Calculations on a T-phase (P4mm) PbZr₀.₅Ti₀.₅O₃ (001) layer between two grounded Ag (001) contacts (17 cation planes thick, ending in (Zr,Ti)O2, ordered alloy, fcc Ag strained to fit the film, abrupt single-domain model, at the interface that the polarization points away from) with r2SCAN+rVV10 (remark: not checked against measurements) yield an areal number density of film Ti to electrode Ag contacts of 12.6 per nm², a minimum d(Ti–Ag) across the interface (film Ti, electrode Ag) of 3.29 Å and an interatomic distance averaged over Ti(film)···Ag(electrode) contacts of 3.29 Å.